Simulation summary

| formula | case | functional | remark | Bader effective charge of chlorine in the ground state [e] | atoms-in-molecules (AIM) charge on Cl with the core vacancy present and its charge counted [e] | change in adsorbate Bader electron population from the ground state to the core-hole state (overestimates electron transfer) | highest minus lowest initial-state Cl 2p3/2 core-level shift (CLS) among like atoms [eV] |
|---|---|---|---|---|---|---|---|
| (101) surface of α-cristobalite SiO2 with a single-silanol density of 4.9 nm⁻² | Cl atom (in C2H3Cl2HfO2; bonded to Hf; one of 2 alike) of the adsorbed product of the step O-HfCl3* + AcOH → O-HfCl2(OAc)* + HCl (earlier: HfCl4 binds at O-H and loses Cl as HCl), surface concentration Γ = 0.61 nm⁻² | r²SCAN on r²SCAN+rVV10 geometries | the product may have lower forms | -0.60 | 0.12 | 0.14 | 0.22 |
| amorphous HfO2 with a surface OH density of 6.7 nm⁻² | Cl atom (bonded to Si; one of 3 alike) of intact adsorbed Si2Cl6, surface concentration Γ = 0.84 nm⁻² | r²SCAN on r²SCAN+rVV10 geometries | one small patch, and a learned potential made the glass; at best metastable, as a reacted form is lower | -0.73 | 0.02 | 0.12 | 0.35 |